Calculated properties

We ran r2SCAN meta-GGA on the (01-12) surface of Li3Sc5S8 [R-3m] and found that its surface energy is 0.56 J/m2. When a CrV5(151) slab [Cmmm, No. 65] is calculated with r2SCAN+rVV10, the surface energy is 3.05 J/m2.